Relaxed structures from a DFT study of MoCl4 adsorbed on Mo(321) precovered with 16.2 B per nm²

They can include metastable forms and reference structures, such as a clean host or a free molecule. Learned potentials proposed many of the starting structures, and made any amorphous part.

A slab (B18Cl4Mo67, net moment 0.7 μB), relaxed in rev-vdW-DF2 with the first 30 atoms held:
89
Lattice="9.9571 0 0 -1.9914 11.1768 0 0 0 25" pbc="T T F"
Mo 0 0 6
Mo 7.966 1.863 6
Mo 5.974 3.726 6
Mo 3.983 5.588 6
Mo 1.991 7.451 6
Mo 0 9.314 6
Mo 2.987 0.532 6.841
Mo 0.996 2.395 6.841
Mo 8.961 4.258 6.841
Mo 6.97 6.121 6.841
Mo 4.978 7.983 6.841
Mo 2.987 9.846 6.841
Mo 5.974 1.065 7.683
Mo 3.983 2.927 7.683
Mo 1.991 4.79 7.683
Mo 0 6.653 7.683
Mo 7.966 8.516 7.683
Mo 5.974 10.379 7.683
Mo 8.961 1.597 8.525
Mo 6.97 3.46 8.525
Mo 4.978 5.322 8.525
Mo 2.987 7.185 8.525
Mo 0.996 9.048 8.525
Mo -0.996 10.911 8.525
Mo 3.983 0.266 9.366
Mo 1.991 2.129 9.366
Mo 0 3.992 9.366
Mo 7.966 5.854 9.366
Mo 5.974 7.717 9.366
Mo 3.983 9.58 9.366
Mo 6.966 0.818 10.194
Mo 4.985 2.667 10.185
Mo 2.983 4.501 10.171
Mo 0.995 6.367 10.197
Mo -0.97 8.25 10.209
Mo 6.996 10.129 10.2
Mo 4.024 6.935 10.972
Mo 0.005 1.327 11.067
Mo 7.957 3.187 11.078
Mo 6.007 5.05 11.055
Mo 2.022 8.77 11.075
Mo 0.013 10.614 11.112
Mo 2.972 1.842 11.861
Mo -0.98 5.525 11.928
Mo 7.08 7.488 11.858
Mo 4.999 9.367 11.858
Mo 2.959 11.17 11.904
Mo 0.991 3.661 12.055
Mo 2.049 6.004 12.615
Mo 7.931 0.466 12.7
Mo 3.965 4.288 12.68
Mo 5.894 2.382 12.753
Mo 0.097 7.826 12.793
Mo 8.058 9.783 12.784
Mo 5.073 6.833 13.369
Mo 0.72 1.142 13.643
Mo 8.639 2.95 13.598
Mo 6.801 4.94 13.64
Mo 2.979 8.454 13.566
Mo 0.927 10.419 13.763
Mo 3.562 1.854 14.348
Mo 7.913 7.275 14.342
Mo 5.824 9.162 14.322
Mo 3.648 11.032 14.337
B 0.718 3.201 14.549
Mo -0.068 5.254 14.484
B 3.356 6.341 14.559
B 7.185 1.549 14.73
B 1.666 6.86 14.724
B 5.092 3.612 14.809
B 4.653 5.24 14.758
B 7.318 10.844 14.794
B 6.767 3.159 14.869
B 1.211 8.535 14.874
B -0.464 8.886 14.876
B 5.577 2 15.12
B 5.689 11.173 15.114
B 8.844 1.271 15.227
Mo 2.616 4.313 15.169
B 0.09 7.325 15.158
B 7.87 9.302 15.239
B -0.931 10.542 15.158
B 2.136 0.582 15.387
B 1.737 2.214 15.518
Cl -0.842 5.048 16.913
Mo 0.931 3.479 17.041
Cl 9.133 1.742 17.053
Cl 2.688 5.093 17.46
Cl 1.697 2.413 18.909

A slab (B18Cl4Mo67), relaxed in rev-vdW-DF2 with the first 30 atoms held:
89
Lattice="9.9571 0 0 -1.9914 11.1768 0 0 0 25" pbc="T T F"
Mo 0 0 6
Mo 7.966 1.863 6
Mo 5.974 3.726 6
Mo 3.983 5.588 6
Mo 1.991 7.451 6
Mo 0 9.314 6
Mo 2.987 0.532 6.841
Mo 0.996 2.395 6.841
Mo 8.961 4.258 6.841
Mo 6.97 6.121 6.841
Mo 4.978 7.983 6.841
Mo 2.987 9.846 6.841
Mo 5.974 1.065 7.683
Mo 3.983 2.927 7.683
Mo 1.991 4.79 7.683
Mo 0 6.653 7.683
Mo 7.966 8.516 7.683
Mo 5.974 10.379 7.683
Mo 8.961 1.597 8.525
Mo 6.97 3.46 8.525
Mo 4.978 5.322 8.525
Mo 2.987 7.185 8.525
Mo 0.996 9.048 8.525
Mo -0.996 10.911 8.525
Mo 3.983 0.266 9.366
Mo 1.991 2.129 9.366
Mo 0 3.992 9.366
Mo 7.966 5.854 9.366
Mo 5.974 7.717 9.366
Mo 3.983 9.58 9.366
Mo 6.968 0.801 10.178
Mo 4.973 2.668 10.21
Mo 2.972 4.506 10.165
Mo 0.991 6.374 10.185
Mo -0.969 8.249 10.21
Mo 6.996 10.131 10.22
Mo 7.942 3.179 11.044
Mo 5.992 5.054 11.007
Mo 4.013 6.922 10.982
Mo 0.004 1.313 11.065
Mo 2.016 8.769 11.089
Mo 0.018 10.614 11.122
Mo 2.982 1.836 11.857
Mo -0.984 5.549 11.928
Mo 7.084 7.483 11.87
Mo 5.009 9.359 11.876
Mo 2.98 11.161 11.923
Mo 1.006 3.664 11.999
Mo 2.041 6.008 12.614
Mo 7.944 0.46 12.742
Mo 5.945 2.361 12.725
Mo 3.964 4.251 12.738
Mo 0.092 7.817 12.787
Mo 8.089 9.724 12.823
Mo 5.032 6.834 13.316
Mo 8.712 2.976 13.519
Mo 0.797 1.135 13.629
Mo 6.788 4.921 13.565
Mo 2.981 8.449 13.598
Mo 0.945 10.371 13.782
Mo 3.703 1.71 14.335
Mo -0.104 5.234 14.433
Mo 5.832 9.148 14.365
Mo 3.7 11.014 14.361
Mo 7.839 7.228 14.503
B 0.724 3.188 14.558
B 5.049 3.507 14.641
B 3.356 6.336 14.588
B 7.202 1.557 14.741
B 8.852 1.228 14.824
B 6.823 3.182 14.839
B 4.717 5.224 14.767
B 1.668 6.781 14.802
B 7.36 10.826 14.828
B 1.196 8.469 14.881
B -0.462 8.842 14.873
Mo 2.521 4.306 15.04
B -0.892 10.524 15.147
B 7.736 0.021 15.173
B 0.068 7.266 15.197
B 7.906 9.314 15.228
B 2.165 0.59 15.382
B 1.867 2.229 15.361
B 5.653 2.058 15.51
Mo 6.064 4.564 16.363
Cl 8.545 4.56 16.75
Cl 6.438 6.961 16.664
Cl 3.675 4.589 17.288
Cl 5.807 2.229 17.423

A slab (B18Cl4Mo67), relaxed in rev-vdW-DF2 with the first 30 atoms held:
89
Lattice="9.9571 0 0 -1.9914 11.1768 0 0 0 25" pbc="T T F"
Mo 0 0 6
Mo 7.966 1.863 6
Mo 5.974 3.726 6
Mo 3.983 5.588 6
Mo 1.991 7.451 6
Mo 0 9.314 6
Mo 2.987 0.532 6.841
Mo 0.996 2.395 6.841
Mo 8.961 4.258 6.841
Mo 6.97 6.121 6.841
Mo 4.978 7.983 6.841
Mo 2.987 9.846 6.841
Mo 5.974 1.065 7.683
Mo 3.983 2.927 7.683
Mo 1.991 4.79 7.683
Mo 0 6.653 7.683
Mo 7.966 8.516 7.683
Mo 5.974 10.379 7.683
Mo 8.961 1.597 8.525
Mo 6.97 3.46 8.525
Mo 4.978 5.322 8.525
Mo 2.987 7.185 8.525
Mo 0.996 9.048 8.525
Mo -0.996 10.911 8.525
Mo 3.983 0.266 9.366
Mo 1.991 2.129 9.366
Mo 0 3.992 9.366
Mo 7.966 5.854 9.366
Mo 5.974 7.717 9.366
Mo 3.983 9.58 9.366
Mo 6.959 0.819 10.196
Mo 4.981 2.666 10.203
Mo 3.005 4.513 10.187
Mo 1.008 6.383 10.194
Mo -0.965 8.258 10.204
Mo 6.995 10.131 10.213
Mo 0.003 1.308 11.035
Mo 4.029 6.926 11.011
Mo 7.956 3.186 11.103
Mo 5.996 5.051 11.078
Mo 2.042 8.764 11.098
Mo 0.043 10.623 11.106
Mo 0.95 3.684 11.808
Mo 4.989 0 11.94
Mo 2.981 1.859 11.888
Mo -0.983 5.568 11.899
Mo 7.064 7.484 11.858
Mo 5.018 9.366 11.887
Mo 2.053 5.987 12.702
Mo 7.986 0.484 12.751
Mo 5.955 2.393 12.787
Mo 3.918 4.239 12.771
Mo 0.104 7.851 12.759
Mo 8.087 9.757 12.782
Mo 5.081 6.807 13.423
Mo 0.811 1.152 13.565
Mo 8.758 3.067 13.632
Mo 6.822 4.951 13.637
Mo 3.024 8.424 13.62
B 1.814 3.291 13.788
Mo 0.96 10.428 13.751
Mo 7.985 7.242 14.338
Mo 5.869 9.17 14.333
Mo 3.663 1.792 14.387
Mo 0.13 5.254 14.372
Mo 3.724 11.042 14.393
B 8.921 1.24 14.836
B 7.278 1.593 14.82
B 5.135 3.591 14.812
B 4.636 5.213 14.831
B 3.422 6.394 14.795
B 7.395 10.821 14.81
B 6.836 3.203 14.902
B 1.787 6.899 14.855
B 1.247 8.542 14.894
B -0.413 8.881 14.868
B -0.882 10.538 15.117
B 7.785 0.033 15.17
B 5.674 2.018 15.159
B 1.635 2.349 15.226
B 0.133 7.287 15.157
B 7.924 9.279 15.22
B 2.097 0.668 15.468
Mo 2.715 4.291 15.546
Cl 0.541 4.624 16.75
Mo 2.276 1.999 17.184
Cl 3.645 3.889 17.806
Cl 3.954 0.556 17.877
Cl 0.362 1.397 18.213

A slab (B18Cl4Mo67), relaxed in rev-vdW-DF2 with the first 30 atoms held:
89
Lattice="9.9571 0 0 -1.9914 11.1768 0 0 0 25" pbc="T T F"
Mo 0 0 6
Mo 7.966 1.863 6
Mo 5.974 3.726 6
Mo 3.983 5.588 6
Mo 1.991 7.451 6
Mo 0 9.314 6
Mo 2.987 0.532 6.841
Mo 0.996 2.395 6.841
Mo 8.961 4.258 6.841
Mo 6.97 6.121 6.841
Mo 4.978 7.983 6.841
Mo 2.987 9.846 6.841
Mo 5.974 1.065 7.683
Mo 3.983 2.927 7.683
Mo 1.991 4.79 7.683
Mo 0 6.653 7.683
Mo 7.966 8.516 7.683
Mo 5.974 10.379 7.683
Mo 8.961 1.597 8.525
Mo 6.97 3.46 8.525
Mo 4.978 5.322 8.525
Mo 2.987 7.185 8.525
Mo 0.996 9.048 8.525
Mo -0.996 10.911 8.525
Mo 3.983 0.266 9.366
Mo 1.991 2.129 9.366
Mo 0 3.992 9.366
Mo 7.966 5.854 9.366
Mo 5.974 7.717 9.366
Mo 3.983 9.58 9.366
Mo 6.966 0.797 10.192
Mo 4.983 2.664 10.205
Mo 2.992 4.492 10.176
Mo 0.981 6.376 10.15
Mo -0.974 8.256 10.207
Mo 6.982 10.123 10.227
Mo 4.015 6.931 10.947
Mo 0.002 1.315 11.072
Mo 7.948 3.168 11.085
Mo 5.993 5.038 11.066
Mo 2.02 8.782 11.066
Mo 0.022 10.634 11.111
Mo 2.994 1.841 11.858
Mo 8.953 5.549 11.902
Mo 7.071 7.502 11.871
Mo 5.02 9.337 11.906
Mo 2.994 11.162 11.923
Mo 1.009 3.647 11.958
Mo 2.022 6.021 12.536
Mo 0.091 7.895 12.705
Mo 7.972 0.397 12.785
Mo 5.943 2.37 12.768
Mo 3.979 4.3 12.751
Mo 8.106 9.75 12.832
Mo 5.061 6.839 13.308
Mo 0.787 1.157 13.618
Mo 8.673 3.005 13.602
Mo 2.97 8.461 13.578
Mo 6.827 4.975 13.793
Mo 0.995 10.399 13.793
Mo 3.635 1.817 14.334
Mo -0.023 5.287 14.273
Mo 3.724 11.036 14.349
B 3.235 6.214 14.371
Mo 7.915 7.308 14.39
B 0.734 3.248 14.533
B 1.594 6.878 14.562
B 8.874 1.216 14.848
B 7.235 1.56 14.808
B 5.134 3.573 14.754
B 4.6 5.2 14.771
Mo 5.741 9.05 14.809
B 7.362 10.807 14.819
B 6.803 3.15 14.881
B -0.381 8.901 14.866
B 0.077 7.296 15.119
B 7.758 0.033 15.174
B 5.626 1.994 15.156
B 1.34 8.499 15.199
B -0.878 10.55 15.155
Mo 2.481 4.341 15.3
B 7.95 9.314 15.253
B 2.156 0.629 15.379
B 1.817 2.267 15.369
Mo 4.487 7.12 15.978
Cl 6.824 6.05 16.294
Cl 2.39 8.377 16.893
Cl 5.524 8.898 17.277
Cl 2.729 4.795 17.556

A slab (B18Mo66), relaxed in rev-vdW-DF2 with the first 30 atoms held:
84
Lattice="9.9571 0 0 -1.9914 11.1768 0 0 0 25" pbc="T T F"
Mo 0 0 6
Mo 7.966 1.863 6
Mo 5.974 3.726 6
Mo 3.983 5.588 6
Mo 1.991 7.451 6
Mo 0 9.314 6
Mo 2.987 0.532 6.841
Mo 0.996 2.395 6.841
Mo 8.961 4.258 6.841
Mo 6.97 6.121 6.841
Mo 4.978 7.983 6.841
Mo 2.987 9.846 6.841
Mo 5.974 1.065 7.683
Mo 3.983 2.927 7.683
Mo 1.991 4.79 7.683
Mo 0 6.653 7.683
Mo 7.966 8.516 7.683
Mo 5.974 10.379 7.683
Mo 8.961 1.597 8.525
Mo 6.97 3.46 8.525
Mo 4.978 5.322 8.525
Mo 2.987 7.185 8.525
Mo 0.996 9.048 8.525
Mo -0.996 10.911 8.525
Mo 3.983 0.266 9.366
Mo 1.991 2.129 9.366
Mo 0 3.992 9.366
Mo 7.966 5.854 9.366
Mo 5.974 7.717 9.366
Mo 3.983 9.58 9.366
Mo 6.959 0.81 10.188
Mo 4.984 2.659 10.188
Mo 2.983 4.507 10.176
Mo 1 6.372 10.186
Mo -0.975 8.252 10.202
Mo 6.99 10.133 10.215
Mo 4.029 6.927 10.997
Mo 0.004 1.33 11.069
Mo 7.954 3.174 11.068
Mo 6.01 5.05 11.056
Mo 2.025 8.778 11.081
Mo 0.016 10.621 11.109
Mo 2.984 1.829 11.85
Mo 8.969 5.54 11.907
Mo 7.056 7.487 11.86
Mo 5.002 9.353 11.875
Mo 2.978 11.16 11.925
Mo 1.006 3.654 12.007
Mo 2.036 6.042 12.626
Mo 7.956 0.461 12.74
Mo 3.968 4.247 12.683
Mo 0.072 7.866 12.742
Mo 5.918 2.371 12.77
Mo 8.071 9.768 12.791
Mo 5.044 6.809 13.425
Mo 0.772 1.148 13.629
Mo 8.622 3.01 13.609
Mo 2.984 8.416 13.607
Mo 6.774 4.952 13.65
Mo 0.951 10.392 13.772
Mo 3.64 1.746 14.338
Mo -0.032 5.277 14.285
Mo 5.856 9.148 14.334
Mo 7.917 7.245 14.355
Mo 3.705 10.996 14.367
B 0.612 3.182 14.617
B 3.36 6.372 14.744
B 8.852 1.216 14.838
B 7.214 1.556 14.803
B 5.082 3.572 14.802
B 4.586 5.186 14.784
B 1.694 6.792 14.844
B 7.365 10.813 14.828
B 6.772 3.171 14.887
Mo 2.502 4.275 14.851
B 1.206 8.487 14.876
B -0.45 8.852 14.857
B -0.897 10.523 15.146
B 7.74 0 15.174
B 5.615 1.989 15.155
B 0.081 7.26 15.174
B 7.902 9.279 15.255
B 2.131 0.607 15.391
B 1.814 2.249 15.365
